| compound | space group | case | theory | result |
|---|---|---|---|---|
| SrCaYRuO6 | No. 7 | - | Boltzmann equation in r2SCAN | fraction of the phonon thermal conductivity carried by interband tunneling at room temperature (r2SCAN BTE) 18.00 %; mean ratio of phonon line width to phonon frequency at room temperature (DFT-BTE, r2SCAN) 2.80 % |
| In3AsS3 | No. 8 | (11-1) facet | r2SCAN+rVV10 | surface energy per unit area 0.63 J/m² |